First-principles data

r²SCAN+rVV10 run on CuNiFeS4 (Imma) finished: ΔH_f = -0.40 eV atom⁻¹
DFT (r2SCAN) run on Ca₂La₃Ge₅ (Pnma, #62) finished: ΔH_f = -0.84 eV atom⁻¹
DFT (r2SCAN) run on SrSc4Pd5 (P4/mmm) finished: ΔH_f = -0.84 eV atom⁻¹
hybrid DFT (HSE06) run on Sr3La3Al3Ti2ReO18 (P-1) finished: ΔH_f = -3.16 eV atom⁻¹
DFT (r2SCAN) run on manganese(VI) oxide (R-3c, #167) finished: ΔH_f = -1.00 eV atom⁻¹
r²SCAN+U run on Sr₂NiIrO₆ (Fm-3m, #225) finished: ΔH_f = -2.00 eV atom⁻¹
r²SCAN+rVV10 run on GaSnSbSe5 (P63mc) finished: ΔH_f = -0.37 eV atom⁻¹
DFT (r2SCAN) run on Ag₂RuF₆ (P4₂/mnm, #136) finished: ΔH_f = -1.67 eV atom⁻¹
r²SCAN+rVV10 run on Cu₂NiWS₅ (Cmcm, #63) finished: ΔH_f = -0.29 eV atom⁻¹
DFT (r2SCAN) run on Zn₂Ru₂O₅ (C2/m, #12) finished: ΔH_f = -1.14 eV atom⁻¹
DFT (r2SCAN) run on LaYCo₂C₂ (P4₂/mcm, #132) finished: ΔH_f = -0.26 eV atom⁻¹
r²SCAN+rVV10 run on K₇P₃ (P2₁/m, #11) finished: ΔH_f = -0.36 eV atom⁻¹
r²SCAN+U run on Al₈Cr₃O₁₅ (P2/m, #10) finished: ΔH_f = -3.01 eV atom⁻¹
DFT (r2SCAN) run on Fe₁₄CoGaGe₄ (I-4, #82) finished: ΔH_f = -0.05 eV atom⁻¹
DFT (r2SCAN) run on Mo₇B₂ (Pmmn, #59) finished: ΔH_f = -0.23 eV atom⁻¹
r²SCAN+rVV10 run on CuAg₂P (P1, #1) finished: ΔH_f = -0.01 eV atom⁻¹